At the DFT-PBEsol level, MgBiS2Br in C2/m shows a volume of 23 Å³/atom.